DFT results

With HSE06 ΔSCF on r²SCAN+rVV10 geometries, we obtain for bare 4H-SiC(11-20) a Si 2p3/2 core-level binding energy of an interior atom about 5 Å below the surface (relative to vacuum, calibrated against one experimental peak) of 105.56 eV and a C 1s core-level binding energy of an interior atom about 5 Å below the surface (relative to vacuum, calibrated against one experimental peak) of 287.90 eV.
With r²SCAN ΔSCF on r²SCAN+rVV10 geometries, we obtain for a surface Si atom (bonded to 3 Si, and to F of the adsorbate; 2.9 Å below the adsorbate-free surface's top heavy atom; one of 2 alike) beside reacted ClF3 (split into Cl (on Si) and 3 × F (on Si)) on Si(100)-(2×1):H,NH2 with one of each on every dimer and all NH2 along the same edge of the row (at a coverage of 0.85/nm²) (remark: other products may be lower) a binding energy Eb of the silicon 2p3/2 level with respect to the vacuum level of the surface without adsorbates (calibrated to one measured line) of 104.28 eV, a Si 2p3/2 binding energy shift relative to the substrate peak of 1.03 eV, an initial-state part of BE(Si 2p3/2) − BE(substrate Si 2p3/2) of 0.63 eV and a final-state component of the Si 2p3/2 CLS (referenced to the substrate line) of 0.40 eV.